With PBEsol, we obtain for a neutral zirconium-site vacancy in CsCl-type ZnZr (32-atom cell, Zr-rich) a defect formation energy of 2.39 eV.
With TM, we obtain for a two-dimensional crystal of Hf2ZrSnS8 (space group Pm, no. 6) (1 layer) an electron affinity of 5.53 eV.
With r2SCAN, we obtain for a silver substitutional on platinum in A15 Ti3Pt (1 in 8) a substitution energy of 2.82 eV.
With HSE06, we obtain for YCoBN (space group P4/nmm, no. 129) a density of states within about 0.4 eV of the Fermi level of 0.150 states/eV per atom.
With r2SCAN, we obtain for Sc2Co3Al (space group P63/mmc, no. 194) (remark: without LO-TO splitting) a top optical phonon of 387 cm-1.
With r2SCAN, we obtain for a bismuth substitutional on mercury in Ag2HgSnSe2Te2 (space group Fmm2, no. 42) (1 in 4) a substitution energy of 0.51 eV.
With r2SCAN, we obtain for a (110) thin film of BaPdGa (about 10 Å thick (on the ordered crystal's own axes)) a density of states within about 0.2 eV of the Fermi level of 0.628 states/eV per atom.
With MGGAC, we obtain for Mn substituting for Ti in TiCu5 (space group F-43m) (1 in 4) (remark: doubtful) a net spin moment of the cell of 3.977 μB.